According to r²SCAN, La2PtPdP2 (P-6m2) has a phonon resistivity ρ_ph perpendicular to c at room temperature of 36.33 micro-ohm cm, a c-axis resistivity due to electron-phonon scattering at room temperature of 153.9 micro-ohm cm, an EPC constant λ of 0.211 and an electron mean free path λ (300 K) of 8.914 nm.
At the PBEsol level, rhombohedral Ca2Pd3Ge (R-3m) shows a phonon resistivity ρ_ph perpendicular to c at room temperature of 17.88 micro-ohm cm, a c-axis resistivity due to electron-phonon scattering at room temperature of 7.940 micro-ohm cm, an EPC constant λ of 0.192 and an electron mean free path λ (300 K) of 16.16 nm.